First-principles data

With HSE06, we obtain for Li₂CaCeTe₄ (P2/m) a calculated minimum vertical gap between the valence and conduction bands of 1.42 eV, a calculated band-gap energy (incl. SOC) of 0.75 eV and a calculated lowest direct bandgap including spin-orbit interaction of 1.25 eV.